1. Ti3AgTe6 [R-3, no. 148]: r2SCAN+rVV10 field gradient Vzz (Ag) -1.63 ×10²¹ V/m², field gradient's asymmetry (Ag) 0.00, field gradient Vzz (Te) -10.6 ×10²¹ V/m², field gradient's asymmetry (Te) 0.87
2. Y4BBr6 [C2/c, no. 15]: r2SCAN+rVV10 mean Bader basin volume (Y) 15.8 Å³, mean Bader basin volume (B) 26.1 Å³, mean Bader basin volume (Br) 36.0 Å³